Calculated properties

Within HSE, a near-interface Si dangling bond with three C back-bonds at SiO₂ on both polar faces of 4H-SiC, in model 2 (0.8 Å inside 4H-SiC from interface 1, SiO₂/4H-SiC on the (0001) Si face) (remark: one site in one model; this method failed its lab check) is found to have a vertical (0 → -1) level relative to the valence band maximum of 4H-SiC of 3.48 eV, a lattice relaxation energy following the vertical 0 → -1 transition of 0.55 eV, a vertical (-1 → 0) level relative to the valence band maximum of 4H-SiC of 2.13 eV, a lattice relaxation energy following the vertical -1 → 0 transition of 0.79 eV and a mass-weighted structural difference between the equilibrium geometries in charge states 0 and -1 of 1.7 amu^½ Å.